a-GaZnO (Ga:Zn = 1:5), O atom (neighbours Ga at 1.85 Å (which has 4 O), Zn at 1.94 Å (4 O), Zn at 1.99 Å (4 O); 2.36 Å from the defect) at an O vacancy (charge +2; the missing O was bonded to 1 Ga and 2 Zn; nearest metals Zn at 2.0 Å, Zn at 2.7 Å, Ga at 2.7 Å, Zn at 2.8 Å and Zn at 3.0 Å), broadening of 1 eV, energy axis shifted so the ZnO peak matches experiment
functional: r²SCAN with a full core hole
remark: such values missed their lab check; a learned potential made the glass; includes a lasting rearrangement of the glass
onset energy of the oxygen K-edge NEXAFS spectrum at the 0.25 Mb level: 531.66 eV
O K-edge absorption centroid position in the 528–548 eV window: 538.74 eV
O K-edge XAS peak position (1st of 3 peaks): 533.2 eV
absorption peak position E_peak at the O K edge (peak 2 of 3): 536.6 eV
oxygen K-edge NEXAFS peak position (3rd peak out of 3): 540.9 eV

low-density non-crystalline InGaZnO4 (mass density 5.53 g/cm³), mean spectrum of 8 random O atoms, sample 6, generated by quenching, no defect introduced, smeared by 1 eV, energy axis anchored to the peak position measured for ZnO
functional: LAK with a full core hole on r²SCAN geometries
remark: such values missed their lab check; a learned potential made the glass
onset energy of the oxygen K-edge NEXAFS spectrum at the 0.25 Mb level: 532.04 eV
O K-edge absorption centroid position in the 528–548 eV window: 538.57 eV
oxygen K-shell absorption peak energy E_p (only peak): 535.2 eV

a-InGaO (In:Ga = 2:1), O atom (neighbours Ga at 1.82 Å (which has 4 O), In at 2.15 Å (6 O), In at 2.16 Å (6 O), In at 2.56 Å (6 O)), sample 5, generated by quenching, no defect introduced, smeared by 1 eV, energy axis anchored to the peak position measured for ZnO
functional: LAK with a full core hole on r²SCAN geometries
remark: such values missed their lab check; a learned potential made the glass
onset energy of the oxygen K-edge NEXAFS spectrum at the 0.25 Mb level: 532.01 eV
O K-edge absorption centroid position in the 528–548 eV window: 538.81 eV
O K-edge XAS peak position (1st of 3 peaks): 533.6 eV
absorption peak position E_peak at the O K edge (peak 2 of 3): 536.1 eV
oxygen K-edge NEXAFS peak position (3rd peak out of 3): 539.6 eV

amorphous oxide with a metal composition of In:Ga:Zn = 10:1:1, O atom (of a hydroxyl; neighbours In at 2.14 Å (which has 5 O), In at 2.20 Å (6 O); H at 0.977 Å; 0.98 Å from the defect) at interstitial H (charge +1; as a hydroxyl; nearest metals In at 2.6 Å, Ga at 2.7 Å, In at 2.7 Å, In at 3.3 Å and In at 3.4 Å), broadening of 1 eV, energy axis shifted so the ZnO peak matches experiment
functional: r²SCAN with half a core hole
remark: such values missed their lab check; a learned potential made the glass; includes a lasting rearrangement of the glass
onset energy of the oxygen K-edge NEXAFS spectrum at the 0.25 Mb level: 532.88 eV
O K-edge absorption centroid position in the 528–548 eV window: 539.62 eV
O K-edge XAS peak position (1st of 3 peaks): 537.1 eV
absorption peak position E_peak at the O K edge (peak 2 of 3): 539.3 eV
oxygen K-edge NEXAFS peak position (3rd peak out of 3): 545.4 eV

a-GaZnO (Ga:Zn = 1:2), O atom (neighbours Ga at 1.86 Å (which has 4 O), Ga at 1.94 Å (5 O), Zn at 2.10 Å (4 O)), sample 6, generated by quenching, no defect introduced, smeared by 1 eV, energy axis anchored to the peak position measured for ZnO
functional: LAK with a full core hole on r²SCAN geometries
remark: such values missed their lab check; a learned potential made the glass
onset energy of the oxygen K-edge NEXAFS spectrum at the 0.25 Mb level: 532.24 eV
O K-edge absorption centroid position in the 528–548 eV window: 538.35 eV
O K-edge XAS peak position (1st of 2 peaks): 534.0 eV
absorption peak position E_peak at the O K edge (peak 2 of 2): 542.8 eV

amorphous In-Ga oxide (In:Ga = 1:1), O atom (neighbours Ga at 1.86 Å (which has 4 O), In at 2.09 Å (5 O), In at 2.12 Å (6 O)), defect-free, quenched sample 8, 1 eV broadening, energy scale calibrated to ZnO's measured peak
functional: r²SCAN with half a core hole
remark: such values missed their lab check; a learned potential made the glass
onset energy of the oxygen K-edge NEXAFS spectrum at the 0.25 Mb level: 531.98 eV
O K-edge absorption centroid position in the 528–548 eV window: 538.89 eV
O K-edge XAS peak position (1st of 4 peaks): 534.0 eV
absorption peak position E_peak at the O K edge (peak 2 of 4): 538.1 eV
oxygen K-edge NEXAFS peak position (3rd peak out of 4): 543.0 eV
oxygen K-edge absorption peak energy (4th of 4 peaks): 546.9 eV

a-GaZnO (Ga:Zn = 5:1), O atom (neighbours Ga at 1.86 Å (which has 4 O), Ga at 1.87 Å (5 O), Ga at 1.87 Å (5 O)), sample 1, generated by quenching, no defect introduced, smeared by 1 eV, energy axis anchored to the peak position measured for ZnO
functional: r²SCAN with a full core hole
remark: such values missed their lab check; a learned potential made the glass
onset energy of the oxygen K-edge NEXAFS spectrum at the 0.25 Mb level: 533.39 eV
O K-edge absorption centroid position in the 528–548 eV window: 538.84 eV
O K-edge XAS peak position (1st of 3 peaks): 535.4 eV
absorption peak position E_peak at the O K edge (peak 2 of 3): 538.2 eV
oxygen K-edge NEXAFS peak position (3rd peak out of 3): 545.0 eV

amorphous In-Ga-Zn oxide (In:Ga:Zn = 1:4:1), O atom (neighbours Ga at 1.83 Å (which has 4 O), Ga at 1.87 Å (4 O), In at 2.21 Å (6 O)), defect-free, quenched sample 4, 1 eV broadening, energy scale calibrated to ZnO's measured peak
functional: r²SCAN with half a core hole
remark: such values missed their lab check; a learned potential made the glass
onset energy of the oxygen K-edge NEXAFS spectrum at the 0.25 Mb level: 532.68 eV
O K-edge absorption centroid position in the 528–548 eV window: 538.93 eV
O K-edge XAS peak position (1st of 3 peaks): 534.0 eV
absorption peak position E_peak at the O K edge (peak 2 of 3): 536.3 eV
oxygen K-edge NEXAFS peak position (3rd peak out of 3): 538.1 eV